First-principles data

Compound; Symmetry; Functional; Result
ScMg2Ga; P4/mmm; r²SCAN; "imaginary part of the interband dielectric function at 3 eV 12; imaginary part of the interband dielectric function at 5 eV 8.5"
TiMnPd2; I4/mmm; r²SCAN; "imaginary part of the interband dielectric function at 0.5 eV 75; imaginary part of the interband dielectric function at 0.75 eV 54; imaginary part of the interband dielectric function at 1 eV 41; imaginary part of the interband dielectric function at 1.25 eV 40; imaginary part of the interband dielectric function at 1.5 eV 26; imaginary part of the interband dielectric function at 2 eV 21"
NbPd9Cu2; P4/mmm; r²SCAN; "imaginary part of the interband dielectric function at 3 eV 17; imaginary part of the interband dielectric function at 5 eV 6.2"
Fe3Co; R-3m; r²SCAN; "imaginary part of the interband dielectric function at 0.5 eV 39; imaginary part of the interband dielectric function at 0.75 eV 32; imaginary part of the interband dielectric function at 1 eV 25; imaginary part of the interband dielectric function at 1.25 eV 22; imaginary part of the interband dielectric function at 1.5 eV 20; imaginary part of the interband dielectric function at 2 eV 19"
rhodium gallium arsenide (Rh5Ga2As); #55; r²SCAN; "imaginary part of the interband dielectric function at 3 eV 12; imaginary part of the interband dielectric function at 5 eV 8.6"
CeBi2O4Te; #123; r2SCAN+U; "imaginary part of the interband dielectric function at 3 eV 11; imaginary part of the interband dielectric function at 5 eV 9.0"
Sr-Pd-Pt-Bi compound SrPdPtBi2; #11; r2SCAN+rVV10; "imaginary part of the interband dielectric function at 3 eV 9.8; imaginary part of the interband dielectric function at 5 eV 7.0"
copper tin telluride (Cu2SnTe4); #121; r2SCAN+rVV10; "imaginary part of the interband dielectric function at 0.5 eV 35; imaginary part of the interband dielectric function at 0.75 eV 24; imaginary part of the interband dielectric function at 1 eV 14; imaginary part of the interband dielectric function at 1.25 eV 7.5; imaginary part of the interband dielectric function at 1.5 eV 6.9; imaginary part of the interband dielectric function at 2 eV 4.0"
copper silicide (Cu3Si); #65; r²SCAN; "imaginary part of the interband dielectric function at 3 eV 9.0; imaginary part of the interband dielectric function at 5 eV 8.1"
Ag4Ga3; R-3; r²SCAN; "imaginary part of the interband dielectric function at 3 eV 9.2; imaginary part of the interband dielectric function at 5 eV 3.3"
Sc2MgRh5Si2; P4/mbm; r²SCAN; "imaginary part of the interband dielectric function at 0.5 eV 69; imaginary part of the interband dielectric function at 0.75 eV 46; imaginary part of the interband dielectric function at 1 eV 33; imaginary part of the interband dielectric function at 1.25 eV 33; imaginary part of the interband dielectric function at 1.5 eV 22; imaginary part of the interband dielectric function at 2 eV 15"
vanadium indium gallium carbide (V4InGaC2); #187; r²SCAN; "imaginary part of the interband dielectric function at 3 eV 14; imaginary part of the interband dielectric function at 5 eV 12"
Y-Pd-Ga compound YPd3Ga2; #191; r²SCAN; "imaginary part of the interband dielectric function at 0.5 eV 34; imaginary part of the interband dielectric function at 0.75 eV 30; imaginary part of the interband dielectric function at 1 eV 29; imaginary part of the interband dielectric function at 1.25 eV 23; imaginary part of the interband dielectric function at 1.5 eV 16; imaginary part of the interband dielectric function at 2 eV 11"
scandium rhodium gallium silicide (Sc3RhGa3Si2); #189; r²SCAN; "imaginary part of the interband dielectric function at 3 eV 20; imaginary part of the interband dielectric function at 5 eV 11"
Pd-In compound Pd3In; #221; r²SCAN; "imaginary part of the interband dielectric function at 0.5 eV 31; imaginary part of the interband dielectric function at 0.75 eV 23; imaginary part of the interband dielectric function at 1 eV 26; imaginary part of the interband dielectric function at 1.25 eV 22; imaginary part of the interband dielectric function at 1.5 eV 33; imaginary part of the interband dielectric function at 2 eV 25"
rubidium nickel arsenide (RbNi4As3); #123; r²SCAN; "imaginary part of the interband dielectric function at 0.5 eV 17; imaginary part of the interband dielectric function at 0.75 eV 11; imaginary part of the interband dielectric function at 1 eV 14; imaginary part of the interband dielectric function at 1.25 eV 22; imaginary part of the interband dielectric function at 1.5 eV 23; imaginary part of the interband dielectric function at 2 eV 14"
Sr4PdPt; I41/amd; r²SCAN; "imaginary part of the interband dielectric function at 0.5 eV 38; imaginary part of the interband dielectric function at 0.75 eV 30; imaginary part of the interband dielectric function at 1 eV 27; imaginary part of the interband dielectric function at 1.25 eV 28; imaginary part of the interband dielectric function at 1.5 eV 26; imaginary part of the interband dielectric function at 2 eV 12"
Ca-Y-Zn compound CaY2Zn2; #63; r²SCAN; "imaginary part of the interband dielectric function at 3 eV 11; imaginary part of the interband dielectric function at 5 eV 4.0"
Zr3TaSi2; Fmm2; r²SCAN; "imaginary part of the interband dielectric function at 0.5 eV 53; imaginary part of the interband dielectric function at 0.75 eV 42; imaginary part of the interband dielectric function at 1 eV 34; imaginary part of the interband dielectric function at 1.25 eV 30; imaginary part of the interband dielectric function at 1.5 eV 28; imaginary part of the interband dielectric function at 2 eV 22"
Mg-In-Bi compound Mg14InBi; #187; r²SCAN; "imaginary part of the interband dielectric function at 0.5 eV 168; imaginary part of the interband dielectric function at 0.75 eV 109; imaginary part of the interband dielectric function at 1 eV 70; imaginary part of the interband dielectric function at 1.25 eV 52; imaginary part of the interband dielectric function at 1.5 eV 39; imaginary part of the interband dielectric function at 2 eV 16"
Sc-Mo compound ScMo3; #71; r²SCAN; "imaginary part of the interband dielectric function at 0.5 eV 86; imaginary part of the interband dielectric function at 0.75 eV 53; imaginary part of the interband dielectric function at 1 eV 48; imaginary part of the interband dielectric function at 1.25 eV 41; imaginary part of the interband dielectric function at 1.5 eV 39; imaginary part of the interband dielectric function at 2 eV 32"
Co6GeSi; P4/mmm; r²SCAN; "imaginary part of the interband dielectric function at 0.5 eV 20; imaginary part of the interband dielectric function at 0.75 eV 11; imaginary part of the interband dielectric function at 1 eV 9.1; imaginary part of the interband dielectric function at 1.25 eV 10; imaginary part of the interband dielectric function at 1.5 eV 16; imaginary part of the interband dielectric function at 2 eV 28"
YRhPtSi2; I-4m2; r²SCAN; "imaginary part of the interband dielectric function at 0.5 eV 50; imaginary part of the interband dielectric function at 0.75 eV 36; imaginary part of the interband dielectric function at 1 eV 28; imaginary part of the interband dielectric function at 1.25 eV 29; imaginary part of the interband dielectric function at 1.5 eV 25; imaginary part of the interband dielectric function at 2 eV 15"
Sr2MgPd3Sn4; P-4m2; r²SCAN; "imaginary part of the interband dielectric function at 0.5 eV 64; imaginary part of the interband dielectric function at 0.75 eV 35; imaginary part of the interband dielectric function at 1 eV 25; imaginary part of the interband dielectric function at 1.25 eV 19; imaginary part of the interband dielectric function at 1.5 eV 17; imaginary part of the interband dielectric function at 2 eV 7.7"